With rev-vdW-DF2//r2SCAN+rVV10, we obtain for the etch step (*Ge)2(*GeH)SiH + HCl(g) → (*Ge)2SiHCl + *GeH2 (HCl breaking the Si-Ge dimer bond; Ge in place of three of the site's Si neighbours) on Si(100)-(2×1) passivated with one H per dimer atom (two per dimer) (lateral cell area of 1.18 nm²) (remark: not checked against measurements) an E_ads before reaction (negative = bound) of -0.12 eV and a ΔE_rxn (separated reactants → product) of -0.77 eV.